With DFT (r2SCAN), we obtain for cubic gallium arsenide (GaAs) (space group F-43m, cubic) (one-dimensional strain normal to (100), laterally clamped) an in-plane normal stress component parallel to [010] at the stress maximum (positive if tensile) of 4.16 GPa, a tension-positive in-plane direct stress at right angles to [010] at the highest stress reached of 4.16 GPa, a shortest interatomic distance d(Ga–As) at the highest stress for pairs that were neighbours before straining of 2.78 Å and a max. Ga-As interatomic distance at max. stress (zero-strain neighbor list) of 2.78 Å. Calculations on cubic germanium (Ge) (space group Fd-3m, cubic) (stretched equally in all directions within (100), thickness unconstrained) with DFT (r2SCAN) yield an in-plane normal stress component parallel to [010] at the stress maximum (positive if tensile) of 10.7 GPa, a tension-positive in-plane direct stress at right angles to [010] at the highest stress reached of 10.7 GPa, a minimum Ge–Ge distance at maximum stress among atoms that are neighbors in the unstrained crystal of 2.63 Å and a d<sub>max</sub>(Ge–Ge) at peak stress over the neighbour pairs of the undeformed lattice of 2.63 Å. Calculations on tetragonal tungsten disilicide (WSi<sub>2</sub>) (space group I4/mmm, tetragonal) (C11b, (100) biaxial tension, in-plane ε<sub>1</sub> = ε<sub>2</sub>, out-of-plane σ<sub>3</sub> = 0) with DFT (r2SCAN) (remark: past the first instability in r2SCAN) yield an in-plane normal stress component parallel to [010] at the stress maximum (positive if tensile) of 32.7 GPa, a tension-positive in-plane direct stress at right angles to [010] at the highest stress reached of 32.9 GPa, a shortest interatomic distance d(W–Si) at the highest stress for pairs that were neighbours before straining of 2.71 Å, a max. W-Si interatomic distance at max. stress (zero-strain neighbor list) of 2.99 Å, a minimum Si–Si distance at maximum stress among atoms that are neighbors in the unstrained crystal of 2.72 Å and a d<sub>max</sub>(Si–Si) at peak stress over the neighbour pairs of the undeformed lattice of 2.85 Å. Calculations on cubic nickel monoaluminide (NiAl) (space group Pm-3m, cubic) (one-dimensional strain normal to (100), laterally clamped) with DFT (r2SCAN) (remark: run without spin, though a magnetic state lies lower at the highest stress; past the first instability in r2SCAN) yield an in-plane normal stress component parallel to [010] at the stress maximum (positive if tensile) of 22.1 GPa, a tension-positive in-plane direct stress at right angles to [010] at the highest stress reached of 22.1 GPa, a minimum Ni–Ni distance at maximum stress among atoms that are neighbors in the unstrained crystal of 2.86 Å, a d<sub>max</sub>(Ni–Ni) at peak stress over the neighbour pairs of the undeformed lattice of 4.49 Å, a minimum Al–Al distance at maximum stress among atoms that are neighbors in the unstrained crystal of 2.86 Å and a d<sub>max</sub>(Al–Al) at peak stress over the neighbour pairs of the undeformed lattice of 4.49 Å.